rock-salt beryllium oxide | PBE | heat of formation: -2.2 eV per atom [measured: BeO (P63mc): formation enthalpy = -143.1 kcal/mol (298 K)]
La-Cu-Tl compound La2Cu2Tl (P4/mbm) | PBE | heat of formation: -0.3 eV per atom
sodium lithium vanadium oxide NaLi2VO4 (Pc) | r2SCAN | heat of formation: -2.5 eV per atom
Ru-Os compound RuOs9 (R3m) | r2SCAN | heat of formation: 0.0 eV per atom
HfTiCo6Be2B2 (P6/mmm), no spin | r2SCAN | heat of formation: -0.3 eV per atom
NbTeSe (C2/m) | r2SCAN+D4 | heat of formation: -0.7 eV per atom
manganese molybdenum nitride MnMoN2 (Pbcm) | r2SCAN | heat of formation: -0.6 eV per atom
CaHg3 (Pm-3m), no spin | r2SCAN | heat of formation: -0.4 eV per atom [measured: CaHg3 (P63/mmc): formation enthalpy = -180 kJ/mol (298 K, Knudsen effusion mass spectrometry)]
MgLiSi3N5 (P21) | PBE | heat of formation: -1.1 eV per atom
Mn2BiAs (P-6m2) | r2SCAN | heat of formation: -0.2 eV per atom
copper scandium oxide Cu3ScO4 (R-3) | r2SCAN | heat of formation: -1.5 eV per atom
scandium manganese iron silicide ScMnFe4Si4 (Pmc21) | r2SCAN | heat of formation: -0.4 eV per atom
TbSbTe (P4/nmm) | PBE | heat of formation: -1.1 eV per atom
ScNi2Zn3 (P6/mmm) | r2SCAN | heat of formation: -0.3 eV per atom
lanthanum tin nitride La3SnN (Pm-3m) | PBE | heat of formation: -1.0 eV per atom
lithium copper sulfide Li4Cu2S3 (Fmmm) | r2SCAN+rVV10 | heat of formation: -1.0 eV per atom